Task: estimate the r2SCAN result for Ga2 Pd1 Sc2 (C2/m, #12).
Answer: calculated band-gap energy 0.00 eV